{"compound": "B-doped Σ5 (001) twist grain boundary of bcc Mo", "system": "interstitial, 2.01 solute atoms per nm²", "method": "PBEsol + Landauer transport", "remark": "the same calculation in r2SCAN missed its lab check on pure metals' clean boundaries; may not be converged", "change in specific resistance relative to the clean grain boundary [fΩ m²]": 0.16, "areal resistance [fΩ m²]": 1.23, "mean reflection coefficient for electrons [%]": 61.1, "G/A (Landauer) [×10¹⁵ S/m²]": 0.4957}